Si3Zr5 in P-31m, Al_Si defect, 1 in every 18 substituted / DFT-LDA / density of states within about 0.4 eV of the Fermi energy 0.543 states/eV per atom
BaIrPtGa2 in P4/nmm / r2SCAN meta-GGA / density of states within about 0.4 eV of the Fermi energy 0.428 states/eV per atom